Mn-Al-Pd compound MnAl2Pd9 [#164]; DFT (LDA) (remark: doubtful: it includes the strain energy of another functional's geometry); mixing energy relative to MnPd3 and AlPd3 in the Pm-3m structure: 0.371 meV per atom